DFT results

Crystal & Symmetry & System & observed & Theory & Calculated VBM–CBM gap [eV] \\
\hline
Ni₃PtSi₂ & P3̄m1 & - & - & PBEsol & 0.00 \\
orthorhombic GeN₂Zn & Pna2₁ & strained +4.5% in shear between [001] and [010] & unstrained GeN2Zn (Pna21): band gap 3.3 eV (approximate value) & HSE06@PBE & 3.20 \\